DFT results

PET-OMAD-S (machine-learned potential) run on Pd5Au2Zn2 (space group C2/m), (100) surface plane, d_slab = 11.2 Å finished: specific surface energy = 1.55 J/m^2